Calculated properties

r²SCAN run on CoSi (P213), Co-Si divacancy (remark: this method missed its lab check on diffusion in compounds; uses lower magnetic states in which it wasn't relaxed) finished: E_f,eff (300 °C, stoichiometric composition) = 2.40 eV
HSE run on α-quartz SiO2 (No. 154), C substitutional on Si complexed with interstitial Cu (C_Si–Cu_i), charge 0, spin 1/2, about C2 symmetry, nucleus: Si with 4 O at 1.58 to 1.63 Å, 3.09 Å from the atom with the most spin, mean of 2 alike (remark: the isotropic part lacks core polarization) finished: ²⁹Si A-tensor principal component of least magnitude = 0.90 MHz, ²⁹Si principal hyperfine coupling constant (intermediate in magnitude) = -1.29 MHz, largest-magnitude principal value of the ²⁹Si hyperfine tensor = 1.62 MHz
harmonic transition-state theory on RPBE//rev-vdW-DF2 run on Langmuir-Hinshelwood step O* + C5H5* → OH* + cyclo[CCHCHCHCH]* on the (0001) facet of Ru finished: log10 k_fwd (s⁻¹ per site, unit coverages) at 200 °C = -5.1, log10 k_fwd (s⁻¹ per site, unit coverages) at 300 °C = -1.9, log10 k_fwd (s⁻¹ per site, unit coverages) at 400 °C = 0.3, log10 k_b (s⁻¹ per site, unit coverages) at 300 °C = 7.0
HSE run on Re-for-Pt substitution in a freestanding 1T-phase PtSe2 monolayer (remark: such sites, shapes and spins missed their lab check) finished: M_tot (spin only, q = +1) = 2 Bohr magnetons, nearest-neighbor distance of the Re atom (to Se) in the +1 charge state = 2.44 Å, Bader charge on Re (q = +1) = 1.08 e, M_tot (spin only, q = 0) = 3 Bohr magnetons, nearest-neighbor distance of the Re atom (to Se) in the 0 charge state = 2.55 Å, Bader charge on Re (q = 0) = 1.14 e
r2SCAN+rVV10 run on organosilicate glass (SiCOH) with 25% of the bridging O atoms replaced by CH2 (Si32C16O48H32 supercell), one triplet O2 molecule, guest stationary in the most stable position of one cell, its centre 2.62 Å from the nearest atom of the empty glass, nearest guest–host pair O–H at 2.57 Å (remark: the glass is a bond-switching model; the search can miss sites where the gas takes an electron or reacts) finished: net charge of the molecule from Bader analysis = -0.02 e, guest-to-free-molecule spin moment ratio = 0.99, internuclear distance of the molecule's bond = 1.224 Å, largest atomic displacement u_max (glass atoms only) = 0.13 Å, energy cost of deforming the glass = 0.00 eV
optB88-vdW//rev-vdW-DF2 run on CH3CHCHN(CH3)CH3 adsorbed on Al-terminated θ-CuAl2(001) (remark: the same calculation in rev-vdW-DF2 missed its lab check on binding energies) finished: harmonic ΔG_ads at 200 °C, 10 Pa = -0.17 eV, harmonic ΔG_ads at 300 °C, 10 Pa = 0.14 eV, harmonic ΔG_ads at 400 °C, 10 Pa = 0.45 eV
ωB97M-V//ωB97X-D3(BJ) run on gas-phase ion-pair formation e⁻ + H2 → H⁺ + H⁻ + e⁻, parent molecule: hydrogen (remark: not checked against measurements) finished: thermochemical threshold E_th(0 K) = 17.10 eV
LAK on r2SCAN geometries run on amorphous InGaZnO_x (In/Ga/Zn molar ratio 1/2/1), O atom (neighbours Ga at 1.88 Å (which has 4 O), Ga at 1.92 Å (5 O), Zn at 2.21 Å (5 O), In at 2.31 Å (5 O); 2.72 Å from the defect) at an O vacancy holding two H (charge +1; as H2; the missing O was bonded to 2 In, 1 Ga and 1 Zn; nearest metals Zn at 2.3 Å, In at 2.3 Å, In at 2.5 Å, Ga at 2.5 Å and In at 3.3 Å) (remark: a learned potential made the glass; this form is never the stable one in HSE06) finished: s contribution to the local spin moment in the PAW sphere = 0.007 electrons, p-orbital spin population in the atom's PAW sphere = 0.047 electrons
one-shot HSE06 on r2SCAN+rVV10 orbitals and geometries run on unsupported 6-cation-layer Hf0.5Zr0.5O2 (110) slab cleaved from the tetragonal P42/nmc phase, indices defined for lattice constants 3.6, 3.6, 5.2 Å, hafnium and zirconium occupying alternate planes, double-sided adsorption with 2 H2O per side in a 26 Å² cell (remark: not checked against measurements; it may have no barrier to the lower form; sensitive to the arrangement of H; only metastable; the k-mesh can miss a band edge) finished: two-surface average ionization energy (IE) = 6.70 eV, electron affinity averaged over both surfaces = 0.58 eV, calculated band gap (counting any surface states) = 6.1 eV
harmonic transition-state theory on r2SCAN+rVV10//rev-vdW-DF2 run on CCHCHCCCO* fragmentation step giving CCHCHCC* + CO* on an Ir(211) slab (remark: the same calculation in rev-vdW-DF2 missed its lab check on barriers) finished: log10(k_1/s⁻¹), forward step, T = 200 °C = 10.2, log10(k_1/s⁻¹), forward step, T = 300 °C = 10.8, log10(k_1/s⁻¹), forward step, T = 400 °C = 11.3, log10 k_b (s⁻¹ per site, unit coverages) at 300 °C = -3.5
r²SCAN run on gallium zinc oxide (amorphous, 1 Ga per 2 Zn), Ga atom (bonded to 4 O; 3.10 Å from the defect) at interstitial H (charge -1; as a hydroxyl; nearest metals Ga at 2.4 Å, Zn at 2.5 Å, Zn at 2.5 Å, Zn at 2.6 Å and Zn at 3.0 Å) (remark: not checked against measurements; a learned potential made the glass; it may ionize in a larger cell; metals trap two of the electrons, and in HSE06 such forms are almost never as stable as charge +1; without the cell's charged background, about 0.2 eV higher per unit of positive charge; with the core hole its sign may differ) finished: ΔE_B(Ga 1s, initial state) with respect to the pristine-film Ga average = 0.02 eV, Ga 1s binding energy shift without final-state effects, relative to the same atom in the absence of the defect = -0.01 eV
r2SCAN+rVV10 run on clean (111) surface of copper, Sn atom (in Br2Sn; bonded to 2 Br, and to 3 Cu of the surface) of reacted SnBr4 (split into Br2Sn (on Cu) and 2 × Br (on Cu)), θ = 1.14 nm⁻² (remark: other products may be lower) finished: minimum Sn–Br bond length = 2.91 Å, largest bonded Sn–Br distance = 2.92 Å, shortest Sn–Cu_surf bond distance = 2.60 Å, max. Sn-Cu bond length (adsorbate-substrate) = 2.90 Å, height z (z = 0 at the top heavy atom of the adsorbate-free surface) = 2.3 Å